DFT results

HSE predicts that Ca4Cu2S5O in C2/m (remark: doubtful: it includes the strain energy of another functional's geometry) has a ΔE_f of -1.55 eV/atom.
PET-OMat-S (machine-learned potential) gives MgMnTeO6 in P312 (remark: not the ground state) a mean atomic volume of 11.2 Å3/atom.
SOGGA gives Hf2TiVO8 in Pmmm a DOS spin polarization near E_F of 96.36 % and a largest atomic spin magnetic moment of 0.941 Bohr magnetons.
GGA-PBEsol predicts that Zn7S5SeTe in R3m (+1% uniaxial strain along [0001]) has an E_strain of 0.672 meV per atom and a uniaxial stress (tension positive) of 1.133 GPa.
HSE gives Sc2MnFeIr2Al2 in P-4m2 a calculated VBM–CBM gap of 0.00 eV.
SevenNet-0 (machine-learned potential) predicts that ordered Mg0.2Cd0.4Zn0.4O in P1 has a ΔE_f of -1.51 eV/atom.
PET-OMat-S (machine-learned potential) predicts that RbCrTe2O8 in P-3 has a frequency of the lowest Γ-point optical mode (negative values denote imaginary frequencies) of 41.01 cm-1.
MACE-MPA-0 (machine-learned potential) gives U2Co3Si in P63/mmc (+1.2% biaxial strain in the (0001) plane) a mean atomic volume of 14.1 Å3/atom.